Simulation summary

HISS run on a Ga vacancy with added 3 H near the interface of amorphous SiO2 on amorphous InGaZnO4, 2.6 Å into the amorphous InGaZnO4 from interface 1 (remark: one site in one model; shallow levels aren't counted; the passivant doesn't stay bonded at the defect; includes a wider rearrangement of the stack) finished: stable charge state at the a-InGaZnO4 VBM = 6 e, q(EF = E_CBM), a-InGaZnO4 = 0.00 e